First-principles data

With DFT (r2SCAN), we obtain for CuMoS2 [Pc] a cell volume per atom of 17 Å3/atom.